Calculated properties

formula, case, functional, remark, initial-state In 1s core-level binding energy shift relative to the In average in the defect-free film [eV], initial-state In 1s core-level binding energy shift relative to the same atom in the defect-free structure [eV]
amorphous InGaZnO4, "In atom (bonded to 5 O; 3.03 Å from the defect) at interstitial H (charge -1; as H on metal; nearest metals Zn at 1.7 Å, Ga at 1.9 Å, In at 3.0 Å, In at 3.3 Å and Zn at 3.4 Å)", DFT-r2SCAN, "not checked against measurements; a learned potential made the glass; usually not the lowest form at this charge; without the cell's charged background, about 0.2 eV higher per unit of positive charge; with the core hole its sign may differ", 0.24, -0.07